With r²SCAN ΔSCF on r²SCAN+rVV10 geometries, we obtain for a surface Ta atom (bonded to H and 10 Ta; level with the adsorbate-free surface's top heavy atom; one of 2 alike) beside reacted MgCp2 (split into C10H8Mg (on Ta) and 2 × H (on Ta)) on bare Ta(110) (coverage 0.81 per nm²) (remark: its lab check passed, but had no case like this; other products may be lower) a Ta 4f7/2 core-level binding energy relative to EF (calibrated against one experimental peak) of 21.95 eV, a ΔEB(Ta 4f7/2) relative to the substrate line of 0.38 eV, an initial-state part of BE(Ta 4f7/2) − BE(substrate Ta 4f7/2) of 0.46 eV and a core-hole screening contribution to the Ta 4f7/2 BE shift relative to the substrate signal of -0.08 eV.